First-principles data

With G0W0@r2SCAN, before the exciton, we obtain for calcite-type aluminium orthoborate a calculated E_g (G0W0, no excitonic correction) of 9.44 eV.
Calculations on anti-Ruddlesden-Popper Sr4P2O in I4/mmm with G0W0@r2SCAN, before the exciton yield a calculated E_g (G0W0, no excitonic correction) of 2.42 eV.
With G0W0@r2SCAN, before the exciton, we obtain for K2ZnI4 in P21 a calculated E_g (G0W0, no excitonic correction) of 5.56 eV.
With G0W0@r2SCAN, before the exciton, we obtain for Si5As3H in C2/m a calculated E_g (G0W0, no excitonic correction) of 1.81 eV.
Calculations on Be2RbPS in I4mm with G0W0@r2SCAN, before the exciton yield a calculated E_g (G0W0, no excitonic correction) of 3.40 eV.
Calculations on NbLa2LiO6 in R-3 with G0W0@r2SCAN, before the exciton yield a calculated E_g (G0W0, no excitonic correction) of 5.74 eV.
With G0W0@r2SCAN, before the exciton, we obtain for GeSi2O6 in I-42d a calculated E_g (G0W0, no excitonic correction) of 9.02 eV.
With G0W0@r2SCAN, before the exciton, we obtain for Rb2S3 (dirubidium trisulfide) in Cmc21 a calculated E_g (G0W0, no excitonic correction) of 3.38 eV.
Calculations on GaLuN2 in P3m1 with G0W0@r2SCAN, before the exciton yield a calculated E_g (G0W0, no excitonic correction) of 2.94 eV.
Calculations on SrBe2(PO4)2 in P-3 with G0W0@r2SCAN, before the exciton yield a calculated E_g (G0W0, no excitonic correction) of 9.35 eV.
Calculations on K2HfCl6 in P21/c with G0W0@r2SCAN, before the exciton yield a calculated E_g (G0W0, no excitonic correction) of 7.50 eV.
With G0W0@r2SCAN, before the exciton, we obtain for KHSO5·H2O in C2/c a calculated E_g (G0W0, no excitonic correction) of 9.54 eV.
With G0W0@r2SCAN, before the exciton, we obtain for BeSiO3 in Aem2 a calculated E_g (G0W0, no excitonic correction) of 9.28 eV.
With G0W0@r2SCAN, before the exciton, we obtain for MgMoO4 (magnesium molybdate) in P3121 a calculated E_g (G0W0, no excitonic correction) of 7.89 eV.
With G0W0@r2SCAN, before the exciton, we obtain for Lu2NbO6H in P-1 a calculated E_g (G0W0, no excitonic correction) of 5.52 eV.
Calculations on AlMg2LiF8 in Cmm2 with G0W0@r2SCAN, before the exciton yield a calculated E_g (G0W0, no excitonic correction) of 12.75 eV.
With G0W0@r2SCAN, before the exciton, we obtain for BaAl2H8 (barium tetrahydroaluminate) in R-3m a calculated E_g (G0W0, no excitonic correction) of 6.33 eV.
Calculations on K2HfS3 in Fddd with G0W0@r2SCAN, before the exciton yield a calculated E_g (G0W0, no excitonic correction) of 3.69 eV.
With G0W0@r2SCAN, before the exciton, we obtain for LiGaB2O5 in Pna21 a calculated E_g (G0W0, no excitonic correction) of 8.27 eV.
Calculations on LiPF6 (lithium hexafluorophosphate) in R-3 with G0W0@r2SCAN, before the exciton yield a calculated E_g (G0W0, no excitonic correction) of 14.25 eV.
With G0W0@r2SCAN, before the exciton, we obtain for ordered Cs0.5Rb0.5Cl in P4/mmm a calculated E_g (G0W0, no excitonic correction) of 8.38 eV.
With G0W0@r2SCAN, before the exciton, we obtain for SrSiF6 (strontium silicofluoride) in R-3m a calculated E_g (G0W0, no excitonic correction) of 12.81 eV.
With G0W0@r2SCAN, before the exciton, we obtain for HfCs2O3 in Cmcm a calculated E_g (G0W0, no excitonic correction) of 6.25 eV.
With G0W0@r2SCAN, before the exciton, we obtain for BPO4 in C2221 a calculated E_g (G0W0, no excitonic correction) of 10.74 eV.
With G0W0@r2SCAN, before the exciton, we obtain for Ca2SnCl6 in R-3 a calculated E_g (G0W0, no excitonic correction) of 5.93 eV.
With G0W0@r2SCAN, before the exciton, we obtain for CsMgPO4 (caesium magnesium phosphate) in P21/c a calculated E_g (G0W0, no excitonic correction) of 8.14 eV.
With G0W0@r2SCAN, before the exciton, we obtain for monazite-type calcium selenate a calculated E_g (G0W0, no excitonic correction) of 7.19 eV.
With G0W0@r2SCAN, before the exciton, we obtain for monazite-type anhydrous calcium sulfate a calculated E_g (G0W0, no excitonic correction) of 9.85 eV.
With G0W0@r2SCAN, before the exciton, we obtain for CsCl-type caesium bromide in Pm-3m a calculated E_g (G0W0, no excitonic correction) of 7.39 eV.
With G0W0@r2SCAN, before the exciton, we obtain for RbGaBr4 in I41/a a calculated E_g (G0W0, no excitonic correction) of 6.13 eV.
Calculations on Al7Ga5O18 in P1 with G0W0@r2SCAN, before the exciton yield a calculated E_g (G0W0, no excitonic correction) of 7.40 eV.
With G0W0@r2SCAN, before the exciton, we obtain for KCsS in P4/nmm a calculated E_g (G0W0, no excitonic correction) of 4.19 eV.